Simulation summary

Within r2SCAN, CaBi₂O₄ (calcium bismuth oxide) (C2/m) is found to have a bulk modulus B of 26 GPa.